DFT results

Mg2Mn2Al4Mo3O16 (space group No. 186), (10-10)-oriented surface | r2SCAN | IP: 4.22 eV
Ga2(CN2)3 (space group R-3c), (01-12) surface | r2SCAN | IP: 6.73 eV
Cs2LuGaO4 (space group No. 9), (010)-oriented surface | r2SCAN | IP: 3.50 eV
HgZnBe2S4 (space group No. 121), (102)-oriented surface | r2SCAN | IP: 6.26 eV
Ra2Sr4Ge3N4 (space group Ccce), (100) surface | r2SCAN | IP: 2.13 eV
ZnAlON (space group No. 33), (110)-oriented surface | r2SCAN | IP: 5.46 eV
WO3 (tungsten(VI) oxide) (space group No. 173), (11-20)-oriented surface | r²SCAN+U | IP: 8.44 eV
LiGaGe2N4 (space group No. 121), (102)-oriented surface | r2SCAN | IP: 5.83 eV
LiBeP (space group No. 129), (001)-oriented surface | r²SCAN+rVV10 | IP: 3.25 eV
CsGeH3 (space group No. 160), (11-20)-oriented surface | r²SCAN+rVV10 | IP: 4.28 eV
Zn2Ga3N4 (space group Pbam), (010) surface | r2SCAN | IP: 3.78 eV
CdZn3Se4 (space group I-42m), (102) surface | r²SCAN+rVV10 | IP: 5.97 eV
Ge(SeO3)2 (space group No. 147), (0001)-oriented surface | r²SCAN+rVV10 | IP: 6.09 eV
KMg2BiSe (space group No. 14), (100)-oriented surface | r²SCAN+rVV10 | IP: 4.39 eV
CoSbS (cobalt antimony sulfide) (space group No. 198), (100)-oriented surface, without spin polarization | r²SCAN+rVV10 | IP: 5.01 eV
BeSi6C6 (space group No. 164), (01-12)-oriented surface | r2SCAN | IP: 4.47 eV
ScAl(BO3)2 (space group No. 148), (10-14)-oriented surface | r2SCAN | IP: 7.34 eV
HgAs2 (space group No. 96), (101)-oriented surface | r2SCAN | IP: 5.24 eV
Cs2NaP3O6S3 (space group No. 198), (110)-oriented surface | r2SCAN | IP: 5.81 eV
La2O2(O2) (space group No. 12), (11-1)-oriented surface | r2SCAN | IP: 4.98 eV
NaPtAlO4 (space group No. 74), (110)-oriented surface | r2SCAN | IP: 5.67 eV
GdAgTi2O6 (space group Pmn21), (010) surface | r2SCAN | IP: 6.21 eV
LiGaSiSe4 (space group I-4), (100) surface | r²SCAN+rVV10 | IP: 5.90 eV
(NO)(PF6) (nitrosonium hexafluorophosphate) (space group No. 2), (20-1)-oriented surface | r²SCAN+rVV10 | IP: 9.72 eV